DFT results

[transition-state theory on rev-vdW-DF2 on r2SCAN+rVV10 geometries] B/P co-doped amorphous silica (3 B and 2 P per 14 Si, Si28B6P4O75 supercell), one NH3 molecule (remark: not checked against measurements; the glass is a bond-switching model; uncertain by an order of magnitude or more; a real film may be far more permeable; in some cells a lower path may be missing, or the barrier is only a lower bound for its path): log10 P (P in mol m⁻¹ s⁻¹ Pa⁻¹, dilute gas, 200 °C, median of 5 cells) = -21.0, log10 P (P in mol m⁻¹ s⁻¹ Pa⁻¹, dilute gas, 400 °C, median of 5 cells) = -19.3, log10 P (P in mol m⁻¹ s⁻¹ Pa⁻¹, dilute gas, 900 °C, median of 5 cells) = -17.5
[r2SCAN + Landauer transport] Cl at the (10-12)[1-210] symmetric tilt grain boundary in hcp Ru, substituting for Ru, 5.84 solute atoms per nm² (remark: this method missed its lab check on pure metals' clean boundaries; may not be converged): segregation-induced change in GB specific resistance = 0.352 fΩ m², resistance-area product = 0.896 fΩ m², mean electron reflectivity = 60.9 %, ballistic Landauer conductance per unit area = 0.6799 ×10¹⁵ S/m²
[r2SCAN+rVV10] amorphous SiO2 (OH/Si = 1/6, modeled as Si36O75H6), reaction Si-OH + H2 → Si-H + H2O of one molecule with one Si-OH bond, at one 1.62 Å bond picked for a low transition state, with the attacked Si bonded to 4 O, and the leaving O to 1 H and 1 Si at an angle of 118° to the bond, with the molecule beside it, before it reacts (remark: the glass is a bond-switching model): net Bader charge of the silicon atom under attack = 3.25 e, q_Bader(leaving O) = -1.48 e, q_Bader(attacking H of the molecule) = 0.00 e, Bader charge of the transferred hydrogen = 0.01 e
[r2SCAN-D4/SMD//B3LYP-D4] the aqueous cleavage of the Si-O bond of SiH3-OSiH3 (a cluster model of hydrogen silsesquioxane) by HF2⁻, 3 further explicit waters, etchant at 1 mol/L, associative path (remark: this method missed its lab check; the change with temperature is unreliable): log10 of the Eyring rate constant per bond (s⁻¹) at 80 °C and 1 M etchant = 3.2
[ωB97X-D3(BJ)] gaseous AlCl(SH), name: chloro(sulfanyl)aluminium: harmonic vibrational wavenumber (mode 1 of 6, in increasing order) = 136 1/cm, harmonic vibrational wavenumber (mode 2 of 6, in increasing order) = 265 1/cm, harmonic vibrational wavenumber (mode 3 of 6, in increasing order) = 452 1/cm, harmonic vibrational wavenumber (mode 4 of 6, in increasing order) = 565 1/cm, harmonic vibrational wavenumber (mode 5 of 6, in increasing order) = 685 1/cm, harmonic vibrational wavenumber (mode 6 of 6, in increasing order) = 2749 1/cm
[rev-vdW-DF2] SiBr(a) + H(a) → HBr(a) + Si(a) on Mo(321) (remark: not checked against measurements): reaction energy with each species adsorbed separately = 0.54 eV
[PBEsol + transition-state theory with r2SCAN vibrations] titanium monosilicide (Pnma), stoichiometric crystal (remark: the same calculation in r2SCAN missed its lab check on diffusion in compounds; leaves out a mechanism that could be faster; a lower path may exist): Ea of the formula-unit net-transport diffusivity (not tracer) at 300 °C, ∥ b = 5.21 eV, log10 of the mass-transport (not tracer) diffusion coefficient of whole formula units in cm²/s at 100 °C along the b axis = -70.1, log10 of the mass-transport (not tracer) diffusion coefficient of whole formula units in cm²/s at 300 °C along the b axis = -45.5, log10 of the mass-transport (not tracer) diffusion coefficient of whole formula units in cm²/s at 400 °C along the b axis = -38.7
[transition-state theory with Eckart tunneling on ωB97M-V//ωB97X-D3(BJ)] gas-phase oxidative addition RhCp + H2O → RhHCp(OH) (remark: this method missed its lab check on rates; needs a change of spin, so may be far slower; may be far slower at low pressure): log10 of the singlet-channel high-pressure limiting rate coefficient in cm³ molecule⁻¹ s⁻¹ at 100 °C = -18.8, log10 of the singlet-channel high-pressure limiting rate coefficient in cm³ molecule⁻¹ s⁻¹ at 200 °C = -17.6, log10 of the singlet-channel high-pressure limiting rate coefficient in cm³ molecule⁻¹ s⁻¹ at 300 °C = -16.8, log10 of the singlet-channel high-pressure limiting rate coefficient in cm³ molecule⁻¹ s⁻¹ at 400 °C = -16.2
[r2SCAN+rVV10] polar orthorhombic (Pca21) HfO2 with N on 3.12% of the anion sites and compensating vacancies on 1.56% of the O sites, (111) film at 0% biaxial strain, Hf32O61N2 cell: mean Bader net atomic charge on hafnium = 2.72 e, mean Bader net atomic charge on oxygen = -1.37 e, mean Bader net atomic charge on nitrogen = -1.74 e
[B2GP-PLYP-D3(BJ)//ωB97X-D3(BJ)] gas-phase dissociation Si(CH2tBu)F3 → SiF3 + CH2tBu (remark: not checked against measurements): BDE at 0 K = 4.15 eV
[r2SCAN+rVV10//rev-vdW-DF2] elementary step cyclo[C(O)CCHCHCHCHCHCH]* → cyclo[C(O)CCCHCHCHCHCH]* + H* on the Cu(111) surface (remark: not checked against measurements): reaction energy with each species adsorbed separately = 0.61 eV
[rev-vdW-DF2] Al/Co-terminated CoAl(110) with adsorbed Co(CO)3(NO) (remark: this method missed its lab check; some starts fell apart, so it may be short-lived): surface binding energy of the adsorbate, Eb (negative if bound) = -2.85 eV, E_form (ref. Co(s), CH4(g), H2O(g), NH3(g), H2(g)) = 5.76 eV
[rev-vdW-DF2] one rhodium atom on an unsupported, defect-free monolayer of 1H-NbS2 (remark: not checked against measurements): barrier to cross the sheet from its landing position = 2.12 eV, through-sheet diffusion barrier from the deepest site = 2.68 eV
[r2SCAN+rVV10] glassy TiSi2O6, reaction Ti-O + H2O → Ti-OH + H-O of one molecule with one Ti-O bond, at one 1.81 Å bond picked as typical, with the attacked Ti bonded to 4 O, and the leaving O to 1 Si and 1 Ti at an angle of 155° to the bond, at the transition state (remark: a learned potential made the glass; the attacked bond doesn't fully break): net Bader charge of the titanium atom under attack = 2.33 e, q_Bader(leaving O) = -1.49 e, partial charge (Bader) on the molecule's O = -1.27 e, Bader charge of the transferred hydrogen = 0.66 e
[B2GP-PLYP-D3(BJ)//ωB97X-D3(BJ)] the gas-phase dissociative ionization e⁻ + CH2FCH2 → CH2FCH⁺ (rearranged) + H + 2 e⁻, parent molecule: 2-fluoroethyl radical (remark: not checked against measurements): Eth (thermochemical, 0 K) = 11.50 eV
[hybrid DFT (HSE06)] wurtzite BeO (P63mc), Si on Be's site, charge +2: d_Si–O (3 nearest O) = 1.63 Å, force constant k of the Si–O stretch (3 nearest O atoms) = 24.6 eV/Å², 4th shortest Si–O interatomic distance = 1.64 Å, k_stretch(Si–O) for the 4th nearest O = 22.8 eV/Å²
[hybrid DFT (HSE06)] alpha-quartz silicon dioxide, boron on the silicon site next to magnesium on the silicon site, charge -2, spin 1/2, about C1 symmetry, nucleus: Mg with 4 O at 1.87 to 2.00 Å, part of the defect, 2.0 Å from the atom with the most spin (remark: the isotropic part lacks core polarization): A_iso(²⁵Mg) = 2.88 MHz, magnesium-25 anisotropic HFCC b defined by A∥ = a_iso + 2b = -0.27 MHz
[rev-vdW-DF2] surface reaction AlH(CH3)2(a) → AlH(CH3)(a) + CH3(a) on Al-terminated θ-CuAl2(001) with a pre-existing CH3 adlayer of density 6.8 nm⁻², 1.46 nm² cell (remark: this method puts whole depositions too far uphill; the surface itself rearranges; the layer rearranges into a higher form than its reference, and a lower one may exist): reaction energy with each species adsorbed separately = 0.19 eV
[RPBE ΔSCF on r2SCAN+rVV10 geometries] bare Pt(111) surface, surface Pt atom (bonded to 9 Pt, and to Ru of the adsorbate; 0.1 Å above the adsorbate-free surface's top heavy atom) beside the adsorbed product of the step RuO4 → RuO3* + O*, coverage 0.94 per nm² (remark: its lab check passed, but had no case like this; the program warned about the relaxation's electronic state; the product may have lower forms): Pt 4f7/2 core-level binding energy relative to EF (calibrated against one experimental peak) = 71.13 eV, platinum 4f7/2 core-electron binding energy shift (ΔCEBE) from the same level in the substrate = 0.07 eV
[r2SCAN-D4//ωB97X-D3(BJ)] gas-phase dissociative electron attachment e⁻ + SnMeF → SnMe + F⁻ (remark: not checked against measurements): Eth (thermochemical, 0 K) = 1.82 eV
[DFT (r2SCAN)] Si (Fd-3m), interstitial Mo at the 30° Shockley partial, Burgers vector 1/6⟨112⟩, line along ⟨110⟩, glide plane (111), core structure: glide set, with its core atoms paired along the line, one defect per 15.4 Å of line (remark: not checked against measurements): charge transition level ε(+1/0) in the bulk, relative to the VBM = 0.08 eV
[RPBE//r2SCAN+rVV10] β-Si3N4(0001) with 6.0 NH2 and 6.0 NH per nm², reaction N-Hf(NH2)(NEtMe)2* + NH3 → N-Hf(NH2)2(NEtMe)* + HNEtMe (co-reactant's ligand exchange; following N-H* + Hf(NEtMe)4 → N-Hf(NEtMe)3* + HNEtMe and then N-Hf(NEtMe)3* + NH3 → N-Hf(NH2)(NEtMe)2* + HNEtMe; the grafted Hf is bonded to one NH and one NH2 of the surface), 1.50 nm² cell (remark: r2SCAN+rVV10 missed its lab check on barriers): forward reaction barrier from the adsorbed state = 0.49 eV, TS energy vs. separated reactants = 0.43 eV, backward barrier from the adsorbed products = 0.34 eV, overall energy barrier including desorption (largest rise from any state to a later one) = 0.49 eV
[HSE06 + transition-state theory with a kT/h prefactor] a C dangling bond (backed by three Si) near the interface of SiO2 on 4H-SiC(11-20), 0.8 Å into the 4H-SiC from interface 2, total charge 0, reaction: C• + H2 → C-H + H (remark: one path at one site in one model; this method missed its lab check): order of magnitude, log10(k/s⁻¹), of the forward rate with zero-point vibrational energy correction at 125 °C = 2.8, order of magnitude, log10(k/s⁻¹), of the forward rate with zero-point vibrational energy correction at 400 °C = 7.2, log10 of the reverse-reaction rate per second with zero-point vibrational energy correction, 125 °C = 5.0, log10 of the reverse-reaction rate per second with zero-point vibrational energy correction, 400 °C = 8.5
[rev-vdW-DF2] HF on Si-terminated TaSi2(10-12): length of the F–H bond in the adsorbed state = 0.95 Å